{"formula": "Sc2HfZn6(10-10)", "sg": "P6/mmm, no. 191", "case": "6.4 Å film", "xc": "r2SCAN", "work function [eV]": 4.27}